Calculated properties

tetragonal (P4mm) PbTiO3(001) sandwiched between short-circuited Fe(001) electrodes, monodomain ferroelectric of 17 cation planes with PbO terminations, bcc iron epitaxially strained to it, atomically sharp interfaces by r2SCAN+rVV10 (remark: not checked against measurements) → out-of-plane lattice strain in the center of the film relative to bulk under the same in-plane strain -1.2 %, bulk-averaged out-of-plane polar cation–anion offset Δz_bulk 0.41 Å